First-principles data

We ran DFT (r2SCAN) on Cu2Si [Fm-3m] and found that its formation energy is 0.07 eV/atom.

We ran PET-OMat-S (machine-learned potential) on BeCdHg3Te5 [P1] and found that its formation energy is -0.25 eV/atom.

We ran DFT (r2SCAN) on ordered Rb0.5K0.5LiS [P4mm] and found that its formation energy is -1.42 eV/atom.

When V3MoRu2 [P4/mmm] is calculated with r²SCAN+SOC, the formation energy is -0.29 eV/atom.

When ZrVRu2 [Fm-3m] is calculated with MACE-MPA-0 (machine-learned potential), the formation energy is -0.32 eV/atom.

We ran DFT (r2SCAN) on GaAlTe3 [R32] and found that its formation energy is -0.29 eV/atom.

When ordered TiSnTe1.5S0.5Se2 [P1] is calculated with MACE-MPA-0 (machine-learned potential), the formation energy is -0.48 eV/atom.

When Ti4WRu [P4/mmm] is calculated with OFR2 (remark: doubtful: it includes the strain energy of another functional's geometry), the formation energy is -0.22 eV/atom.

When LiCuAl2O4 [R-3m] (1/1 SL) is calculated with AM05 (remark: doubtful: it includes the strain energy of another functional's geometry), the formation energy is -2.29 eV/atom.

When NaSnAs [P63mc] is calculated with PBEsol+D3(BJ), the formation energy is -0.34 eV/atom.

We ran vdW-DF-C09 on ordered SrHg2Al0.5In0.5Si [C2] and found that its formation energy is -0.42 eV/atom.

When Zn6HgS6Se [R3m] is calculated with PET-OMat-S (machine-learned potential), the formation energy is -0.69 eV/atom.

When K6Au2IBr3 [C2] is calculated with hybrid DFT (HSE06), the formation energy is -1.30 eV/atom.

When Ag2HgSiSeTe3 [Cm] is calculated with MACE-MPA-0 (machine-learned potential), the formation energy is -0.17 eV/atom.

When LiTaRuGe [F-43m] is calculated with DFT (PBEsol), the formation energy is -0.42 eV/atom.

When Ca2AgAl7 [P-4m2] is calculated with OFR2, the formation energy is -0.25 eV/atom.

We ran AM05 on HfWSi [Ima2] (remark: doubtful: it includes the strain energy of another functional's geometry) and found that its formation energy is -0.49 eV/atom.

When PdNiSn4 [R-3m] is calculated with DFT (PBEsol), the formation energy is -0.33 eV/atom.

When Ca2RuGa3 [R-3m] is calculated with DFT (LDA), the formation energy is -0.49 eV/atom.

When Hf4PtPd [P4/mmm] is calculated with MACE-MPA-0 (machine-learned potential), the formation energy is -0.65 eV/atom.

When LaAg4Zn2 [I4/mmm] is calculated with DFT (r2SCAN), the formation energy is -0.20 eV/atom.

When Hf2TiTe6 [P-3m1] is calculated with r²SCAN-L (remark: doubtful: it includes the strain energy of another functional's geometry), the formation energy is -0.89 eV/atom.

When SrGa2Al4 [Cmmm] is calculated with DFT (PBEsol), the formation energy is -0.23 eV/atom.

When Cu2VTe2S2 [Cmm2] is calculated with PET-MAD-S 1.6 (machine-learned potential) (remark: doubtful: it includes the strain energy of another functional's geometry), the formation energy is -0.48 eV/atom.